We ran ωB97M-V/SMD//B3LYP-D4 on the SiF₃-N(SiH₃)₂ + H2O reaction in aqueous solution (Si–N cleavage, silicon nitride cluster model) (no further explicit waters, etchant at 1 mol/L, associative path) (remark: this method missed its lab check) and found that its electronic energy of the reactant complex relative to the separated reactants is -12.9 kJ/mol, its electronic energy of the first transition state relative to the separated reactants (Si-O forms) is -15.0 kJ/mol, its electronic energy of the first intermediate relative to the separated reactants (adduct) is -17.0 kJ/mol, its electronic energy of the second transition state relative to the separated reactants (H transfer) is 86.4 kJ/mol, its electronic energy of the second intermediate relative to the separated reactants (adduct) is -43.1 kJ/mol and its electronic energy of the third transition state relative to the separated reactants (Si-N breaks) is -29.4 kJ/mol.

When the band of the bend of NH bonded to C and two W (mixed with the bend of CH bonded to two C and W; the lower in wavenumber of 2 such; 2 modes per cell) at the reacting site after the step aniline → NHPh* + H* (aniline dissociates at a bond to H) on pristine W(110) slab (1.1 nm² cell) is calculated with r2SCAN+rVV10 (remark: such values missed their lab check in r2SCAN+rVV10; the product may have lower forms), the harmonic wavenumber (intensity-weighted mean) is 627 cm-1.

When an O atom (neighbours Ga at 1.80 Å (which has 5 O), Ga at 1.89 Å (6 O), In at 2.14 Å (6 O)) in amorphous In-Ga oxide (In:Ga = 1:2) (defect-free, quenched sample 2, 1 eV broadening, energy scale calibrated to ZnO's measured peak) is calculated with LAK with a full core hole on r2SCAN geometries (remark: such values missed their lab check; a learned potential made the glass), the onset of the O K-edge absorption (where the cross-section reaches 0.25 Mb) is 532.45 eV, the centroid of the O K-edge absorption (over 528 to 548 eV) is 539.13 eV, the peak energy of the O K-edge absorption (1st of 2 peaks) is 534.8 eV and the peak energy of the O K-edge absorption (2nd of 2 peaks) is 539.3 eV.

When the gas-phase oxidative addition MoHCp(CO)2 + SiH2Cl2 → MoH(SiH2Cl)CpCl(CO)2 is calculated with transition-state theory with Eckart tunneling on ωB97M-V//ωB97X-D3(BJ) (remark: this method missed its lab check on rates; overstated, as the saddle lies below the reactants; may be far slower at low pressure), the log10 of the reaction probability per collision (100 °C, high-pressure limit) is -0.2, the log10 of the reaction probability per collision (200 °C, high-pressure limit) is -1.2, the log10 of the reaction probability per collision (300 °C, high-pressure limit) is -2.1 and the log10 of the reaction probability per collision (400 °C, high-pressure limit) is -2.7.

When the surface reaction CCHCC_ads → CCCC_ads + H_ads on RuAl(110), Al/Ru termination is calculated with harmonic transition-state theory on RPBE//rev-vdW-DF2, the log10 of the forward rate constant in s⁻¹ (200 °C) is 1.2, the log10 of the forward rate constant in s⁻¹ (300 °C) is 3.2, the log10 of the forward rate constant in s⁻¹ (400 °C) is 4.7 and the log10 of the backward rate constant in s⁻¹ (300 °C, per site at unit coverages) is 5.2.

When the Ge_2O≡Ge• dangling bond with added SH, near the HfO₂/Ge(001) interface (0.3 Å into the Ge from interface 2, the lower (001) face of Ge against HfO2) is calculated with r²SCAN (remark: one site in one model; one charge is only metastable; a lower structure may be missing; the passivant also bonds to other atoms; a nearby site is lower; a lower state of another sort isn't counted; the same calculation in HSE06 missed its lab check), the transition level above valence band of Ge (+2/0) is -0.09 eV.

We ran one-shot HSE06 on r2SCAN+rVV10 orbitals and geometries on a free-standing ZrO₂ slab (parent phase: monoclinic P21/c, orientation: (001), cation layers: 6) (2×1 cell, bare, doped with 1 La for Zr and 1 interstitial H per 54 Å² cell, dopants in the outermost cation layer) (remark: not checked against measurements; the k-mesh can miss a band edge) and found that its ionisation energy (face near the dopants) is 7.78 eV, its ionisation energy (far face) is 8.84 eV, its electron affinity (face near the dopants) is 2.30 eV, its electron affinity (far face) is 3.36 eV and its calculated band gap (counting any surface states) is 5.5 eV.

We ran harmonic transition-state theory on optB88-vdW//rev-vdW-DF2 on the reaction Hf(CpH)Cl2* → HfCl2* + CpH* on Hf/N-terminated HfN(100) (remark: the same calculation in rev-vdW-DF2 missed its lab check on barriers; only an estimate, as no saddle converged) and found that its log10 of the forward rate constant in s⁻¹ (200 °C) is 3.6, its log10 of the forward rate constant in s⁻¹ (300 °C) is 5.2, its log10 of the forward rate constant in s⁻¹ (400 °C) is 6.3 and its log10 of the backward rate constant in s⁻¹ (300 °C, per site at unit coverages) is 8.5.

When a V_O defect in the vicinity of the interface between a-Al₂O₃ and the (112̄0) surface of ZnO (0.8 Å into the amorphous Al2O3 from interface 2, at a site bonded to 2 Al + 1 Zn) is calculated with HISS (remark: one site in one model; shallow levels aren't counted; includes a wider rearrangement of the stack; a lower structure may be missing), the stable charge across the gap of ZnO is 2 e.

We ran HSE on Ge on Si's site next to Pt on Si's site in diamond cubic Si (Fd-3m) (net spin 1 μB at charge +1 and 0 μB at charge 0) (remark: the spin is unsure; the pair isn't bound at some charges) and found that its transition level above valence band (+1/0) is 0.37 eV and its transition level below conduction band (+1/0) is 0.77 eV.

We ran r2SCAN+rVV10 on the band of the C-H stretch of CH bonded to two C and Ir (4 modes per cell) at the reacting site after the step O-H* + Ir(MeCp)(chd) → O-Ir(chd)* + MeCpH (chd = 1,3-cyclohexadiene) on α-cristobalite SiO2(101) with 4.9 single silanols per nm² (1.6 nm² cell) (remark: not checked against measurements; the product may have lower forms) and found that its infrared intensity (per cell, field normal to the surface) is 6.9 km/mol.

When MoCl4 adsorbed on Si-terminated tetragonal MoSi2(112) precovered with 4.0 N(CH3)2 per nm² (1.24 nm² cell) is calculated with optB88-vdW//rev-vdW-DF2 (remark: the same calculation in rev-vdW-DF2 missed its lab check on clean surfaces; the surface itself rearranges; a bond is so stretched that an adsorbate may be little more than its pieces; the layer rearranges into a higher form than its reference, and a lower one may exist; an adsorbed state may be short-lived; it may split as it lands), the change in adsorption energy from the clean surface (positive if weaker) is 2.02 eV.

We ran HSE06 ΔSCF on an In atom (bonded to 3 O at 2.04 to 2.13 Å and 1 N at 2.31 Å; bonded to the added N; 5.9 Å into the amorphous InGa3Zn2O8 from the other interface) at an O vacancy with added N (charge +1; 6.7 Å into the amorphous InGa3Zn2O8 from the interface) in a stack of a-HfO₂ on a-InGa₃Zn₂O₈ (remark: atoms' shifts narrowly missed their lab check; one small model of the interface; includes a wider rearrangement of the stack) and found that its core-level In 3d binding-energy shift (relative to the same atom without the defect) is 0.09 eV.

We ran r²SCAN on an O atom (bonded to 3 In and 1 Zn; 3.59 Å from the defect) at an O vacancy (charge +2; the missing O was bonded to 3 In; nearest metals In at 2.0 Å, In at 2.5 Å, In at 3.4 Å, In at 3.5 Å and In at 3.7 Å) in In-Zn-O in the amorphous phase (In:Zn at. ratio 2:1) (remark: not checked against measurements; a learned potential made the glass; without the cell's charged background, about 0.2 eV higher per unit of positive charge; with the core hole its sign may differ) and found that its initial-state O 1s binding-energy shift (relative to its element's mean in the defect-free film) is 0.40 eV and its initial-state O 1s binding-energy shift (relative to the same atom without the defect) is 0.01 eV.

When the vapor-phase conversion of WH₃Cl₂ and AlH₃ into WH₄Cl and AlH₂Cl by exchange of ligands is calculated with r2SCAN-D4//ωB97X-D3(BJ) (remark: not checked against measurements; one step's saddle wasn't found in DFT; part of the path wasn't followed, so the barrier may be higher; strong spin-orbit coupling is left out), the transition-state enthalpy at 298 K (relative to the separated reactants, doublet path, step 1 of 2) is -144.8 kJ/mol.

We ran r²SCAN on bulk AlAs (F-43m) in which Cd substitutes for 6.25% of the Al (N_Cd = 1.4×10²¹ cm⁻³) (periodic array of neutral dopants, at the undoped r2SCAN lattice, no spin-orbit coupling) (remark: the same calculation in HSE06 missed its lab check) and found that its calculated change in the band gap (undoped host with as many holes in jellium) is 0.049 eV, its optical effective mass (undoped host with as many holes in jellium) is 0.583 m_e and its unscreened plasma energy (undoped host with as many holes in jellium) is 1.80 eV.

We ran RPBE on an ordered alloy with lead at a site fraction x = 1/16 on the molybdenum sublattice of Mo (Im3̄m, no. 229) (neutral Mo15Pb cell of symmetry Pm-3m, in tension along [100], other stresses relaxed) (remark: not checked against measurements; earlier instabilities weren't tested) and found that its ideal tensile strength (first peak of the true stress) is 18.8 GPa, its engineering tensile strain at the peak stress is 12.5 % and its change in the ideal tensile strength from the pure host's is -31.5 %.

When the reaction H(g) + NH2* → NH* + H2(g) (abstraction by a radical) at a surface C atom on otherwise H-covered diamond(001)-2×1 (a neighbouring C bears H, 1.01 nm² cell) is calculated with ωB97M-V//r2SCAN+rVV10 (remark: r2SCAN+rVV10 missed its lab check on barriers), the activation barrier (from the adsorbed state) is 0.40 eV, the transition-state energy (relative to the separated reactants) is 0.45 eV, the reverse barrier (from the adsorbed products) is 0.67 eV and the overall barrier (largest rise from any state to a later one, desorption included) is 0.45 eV.

We ran r²SCAN on an O atom (bonded to 1 In and 3 Zn; 3.48 Å from the defect) at an O vacancy holding one H (charge +1; as H on metal; the missing O was bonded to 1 In and 3 Zn; nearest metals In at 1.8 Å, Zn at 2.1 Å, Zn at 2.2 Å, Zn at 2.2 Å and In at 3.3 Å) in In-Zn-O in the amorphous phase (In:Zn at. ratio 1:3) (remark: not checked against measurements; a learned potential made the glass; without the cell's charged background, about 0.2 eV higher per unit of positive charge; with the core hole its sign may differ) and found that its initial-state O 1s binding-energy shift (relative to its element's mean in the defect-free film) is 0.02 eV and its initial-state O 1s binding-energy shift (relative to the same atom without the defect) is 0.20 eV.

We ran HISS on a Si vacancy near the SiO₂ interface on both polar faces of 4H-SiC (model 4) (6.4 Å into the 4H-SiC from interface 2, the C face, (000-1), of 4H-SiC against SiO2, at a site bonded to 4 C, Fermi level at the VBM of 4H-SiC, against Si) (remark: one site in one model; the defect moves or rebonds away from this site; a broken-symmetry spin state; not checked against measurements) and found that its formation energy (charge 0) is 7.88 eV.

When CH₃OH* on Si-terminated HfSi(210) (cell axes b < c < a) is calculated with r2SCAN+rVV10//rev-vdW-DF2 (remark: the same calculation in rev-vdW-DF2 missed its lab check), the adsorption energy (negative if bound) is -1.28 eV and the formation energy (against CH4(g), H2O(g) and H2(g)) is 0.00 eV.

We ran ωB97M-V/SMD//B3LYP-D4 with 12 explicit outer waters on the dissociation of [Au(C₂O₄)(H₂O)₂]⁺ into [Au(C₂O₄)(OH)(H₂O)] and H⁺ in aqueous solution (ligand, in any protonation state: oxalate) (remark: this method missed its lab check; the method's mean absolute error on like measurements is 1.6 log units) and found that its pKa at 25 °C is -2.5 and its standard Gibbs energy of reaction at 25 °C is -14.4 kJ/mol.

We ran HISS on interstitial Zr in baddeleyite (ZrO₂) (net spin 0 μB at charge +2 and 1 μB at charge +1) (remark: a lower electronic state was found; such barriers missed their lab check, and real ones can be far lower) and found that its classical capture barrier from the configuration-coordinate curves (electron capture at charge +2) is 0.17 eV and its Marcus capture barrier (electron capture at charge +2) is 0.15 eV.

We ran LAK on r2SCAN geometries on a Ga atom (bonded to 6 O at 1.89 to 2.19 Å) (the higher in coupling of 2 such) in Ga-Zn-O in the amorphous phase (Ga:Zn at. ratio 5:1) (defect-free, quenched sample 6) (remark: such values missed their lab check; a learned potential made the glass) and found that its quadrupole coupling C_Q of ⁷¹Ga is 25.5 MHz.

When a gallium dangling bond back-bonded to three arsenic atoms near the interface of Al₂O₃ with the (110) surface of In₀.₅Ga₀.₅As (1.2 Å into the In0.5Ga0.5As from interface 1, the upper (110) face of In0.5Ga0.5As against Al2O3, total charge 0, reaction: Ga-H → bare Ga + H on a nearby anion) is calculated with RPBE (remark: one path at one site in one model; not checked against measurements), the forward barrier is 2.16 eV, the reverse barrier is 0.73 eV and the reaction energy (final less initial state) is 1.43 eV.

We ran r2SCAN with semicore states on a Zn atom (bonded to 4 O at 1.91 to 2.07 Å) in In-Zn-O in the amorphous phase (In:Zn at. ratio 1:2) (defect-free, quenched sample 4) (remark: such values missed their lab check; a learned potential made the glass) and found that its quadrupole coupling C_Q of ⁶⁷Zn is -20.5 MHz.

When W(NtBu)2(NMe2)2 adsorbed on bare GaN(10-10) (coverage 0.55 per nm², intact) is calculated with HSE06-D3//r2SCAN+rVV10 (remark: not checked against measurements), the adsorption energy (negative if bound) is -4.49 eV.

We ran HSE on a Si–C defect pair (Si_C–C_Si) in 4H-SiC (4H polytype, charge +1, spin 1/2, on the hexagonal site of C and the quasi-cubic site of Si, about Cs symmetry, nucleus: Si with 3 C at 1.85 to 1.87 Å and 1 Si at 2.26 Å, 2.26 Å from the atom with the most spin, mean of 2 alike) (remark: the isotropic part lacks core polarization) and found that its principal ²⁹Si hyperfine value (smallest in size) is 9.35 MHz, its principal ²⁹Si hyperfine value (middle in size) is 10.9 MHz and its principal ²⁹Si hyperfine value (largest in size) is -41.3 MHz.

When the reaction Al-N-H* + AlCl3 → Al-N-AlCl2* + HCl (next cycle's ligand exchange; following N-H* + AlMe3 → N-AlMe2* + CH4 and then N-AlMe2* + NH3 → N-AlMe(NH2)* + CH4 and then N-AlMe(NH2)* + NH3 → N-Al(NH2)2* + CH4; the grafted Al is bonded to one N and two NH2 of the surface) on β-Si₃N₄(0001) terminated with 6.0 NH₂ and 6.0 NH groups per nm² (1.50 nm² cell) is calculated with r2SCAN+rVV10, the length of the new Al-N bond in the product is 1.79 Å.

We ran r2SCAN+rVV10 on one Ar atom in amorphous phase of CaMgSi₂O₆ (at one cell's bottleneck, in a ring of 2 Ca, 3 Si and 5 O atoms, centred 1.09 Å from the nearest atom of the undisturbed glass, closest contact Ar to O 2.67 Å) (remark: a learned potential made the glass; bonds of the glass change; a lower path may be missing) and found that its length of the hop over the barrier is 3.3 Å, its largest net move of an atom of the glass in the hop over the barrier is 1.8 Å, its barrier of that single hop from its shallower side (at coarser settings) is 0.88 eV and its barrier of that single hop from its deeper side (at coarser settings) is 1.19 eV.

When the protolytic elimination of CH₃OH from Hf(CH₃O)₄ + CH₃CH₂OH to form Hf(CH₃CH₂O)(CH₃O)₃ in the gas phase is calculated with ωB97X-D3(BJ), the reaction entropy at 298 K and 1 bar is 8.3 J/(mol K) and the zero-point contribution to the reaction enthalpy is 0.2 kJ/mol.

We ran ωB97M-V//r2SCAN+rVV10 on the ligand transfer F* + AlCl(CH3)2 → CH3* + AlFCl(CH3), which hands CH3 to a top Zr atom (originally bonded to 6 F) on β-ZrF4(-111) (1.80 nm² cell) (remark: not checked against measurements) and found that its energy of the most strongly bound state found (relative to the separated reactants) is -1.69 eV and its reaction energy (from the most strongly bound state found to the separated products) is 2.18 eV.